{"formula": "a free-standing (100) film of 8 cation layers cut from tetragonal (P42/nmc) HfO2", "case": "indexed on a 3.6 × 3.6 × 5.2 Å cell, with 1 × (O replaced by NH) on each face per 37 Å² cell", "xc": "r2SCAN+rVV10", "remark": "not checked against measurements; it may have no barrier to the lower form; only metastable", "mean bond length of N bound to 4 cations (inside the film) [Å]": 2.13, "mean Bader charge of N bound to 4 cations (inside the film) [e]": -1.65}